DFT results

HSE06 ΔSCF on r²SCAN geometries run on ordered Hf0.5Zr0.5O2 in Pc, vacancy–Ta complex (V_Zr–Ta_Hf), polar orthorhombic phase, Hf and Zr in alternate (001) planes, charge -3, atom: Ta with 7 O at 1.83 to 2.24 Å, part of the defect (remark: such values missed their lab check, which had only other elements; the frozen core may make Ta's shifts 10 to 20% too large) finished: Ta 4f core-level shift with respect to Ta_Hf in the +1 charge state = -0.89 eV
LAK ΔSCF on r²SCAN geometries run on a-HfO2 between two TaN(001) contacts (4.8 extra O/nm²), Ta atom (bonded to 6 N at 1.85 to 2.66 Å; bonded to the added N; 0.3 Å outside the electrode's outer plane) at N on O's site (2.1 Å into the amorphous HfO2 from the electrode's outer plane) in a stack (remark: atoms' shifts narrowly missed their lab check; one small model of the interface; the stack has a lower, rebuilt form; includes a wider rearrangement of the stack) finished: Ta 4f binding energy shift with respect to the same atom without the defect = 0.28 eV
r²SCAN ΔSCF run on amorphous Ta2O5 between TiN(001) electrodes with 5.2 more O per nm², Ta atom (bonded to 5 O at 1.83 to 2.14 Å; 2.4 Å from the defect's centre; 3.3 Å into the amorphous Ta2O5 from the electrode's outer plane) at an O vacancy (1.9 Å into the amorphous Ta2O5 from the electrode's outer plane) in a stack (remark: atoms' shifts narrowly missed their lab check; one small model of the interface; a lower structure may be missing; a final state screened by an electron from the metal, up to 1 eV under the poorly screened one) finished: Ta 4f binding energy shift with respect to the same atom without the defect = 0.07 eV
PBEsol ΔSCF on r²SCAN geometries run on a-Al2O3 between two TaN(001) contacts (4.8 extra O/nm²), Ta atom (bonded to 1 O at 2.02 Å and 5 N at 2.14 to 2.34 Å; bonded to the added O; 4.3 Å into the electrode from the electrode's other outer plane) at interstitial O (3.3 Å into the electrode from the electrode's outer plane) in a stack (remark: atoms' shifts narrowly missed their lab check; one small model of the interface; the stack has a lower, rebuilt form; includes a wider rearrangement of the stack) finished: Ta 4f binding energy shift with respect to the same atom without the defect = 0.06 eV, Ta 4f binding-energy shift excluding final-state screening, vs. the same atom with no defect = 0.07 eV, final-state relaxation contribution to the Ta 4f BE shift vs. the same atom with no defect = -0.01 eV
LAK ΔSCF on r²SCAN geometries run on a-SiO2 between two TaN(001) contacts (4.0 extra O/nm²), Ta atom (bonded to 1 O at 2.04 Å and 5 N at 2.07 to 2.31 Å; bonded to the added O; 2.1 Å into the electrode from the electrode's outer plane) at interstitial O (3.3 Å into the electrode from the electrode's outer plane) in a stack (remark: atoms' shifts narrowly missed their lab check; one small model of the interface; includes a wider rearrangement of the stack) finished: Ta 4f binding energy shift with respect to the same atom without the defect = 0.50 eV
PBEsol ΔSCF on r²SCAN geometries run on m-zirconia, Y–Ta complex (Y_Zr–Ta_Zr), charge 0, atom: Ta with 7 O at 1.91 to 2.22 Å, part of the defect (remark: such values missed their lab check, which had only other elements; the frozen core may make Ta's shifts 10 to 20% too large) finished: Ta 4f core-level shift with respect to Ta_Zr in the +1 charge state = -0.24 eV